{"compound": "amorphous InGaZnO4 (a-InGaZnO4)", "system": "O atom (bonded to 2 In and 2 Zn; 2.75 Å from the defect) at an O vacancy holding two H (charge 0; as two H on metals; the missing O was bonded to 3 In and 1 Zn; nearest metals In at 2.1 Å, In at 2.3 Å, Zn at 2.3 Å, In at 2.4 Å and Zn at 2.9 Å)", "method": "r²SCAN", "remark": "not checked against measurements; a learned potential made the glass; includes a lasting rearrangement of the glass; with the core hole its sign may differ", "initial-state ΔBE(O 1s) vs. the O mean in the defect-free film [eV]": -0.06, "initial-state oxygen 1s core-electron binding energy minus that of the same atom without the defect [eV]": 0.03}